When a F–N defect pair (F_O–N_O) in zinc oxide (ZnO) (defect charge 0, Cs point symmetry) is calculated with PBEsol at r²SCAN's lattice, the mean bond length d_N–Zn from the defect N to its 4 nearest Zn atoms (72-atom host supercell, 1×1×1 k-mesh) is 1.903 Å and the mean bond length d_F–Zn from the defect F to its 3 nearest Zn atoms (72-atom host supercell, 1×1×1 k-mesh) is 2.139 Å.